{"formula": "Ti3TaC", "sg": "Pm-3m", "xc": "TM", "enthalpy of formation [eV atom⁻¹]": -0.28}
{"formula": "Mg5Ni", "sg": "P4/mmm", "xc": "SCAN", "enthalpy of formation [eV atom⁻¹]": -0.04}
{"formula": "Ta4Nb3Ti", "sg": "P4/mmm, #123", "xc": "HSE", "remark": "doubtful: it includes the strain energy of another functional's geometry", "enthalpy of formation [eV atom⁻¹]": 0.04}
{"formula": "Ti3MoSi2", "sg": "Cmmm", "xc": "HSE", "remark": "doubtful: it includes the strain energy of another functional's geometry", "enthalpy of formation [eV atom⁻¹]": -0.60}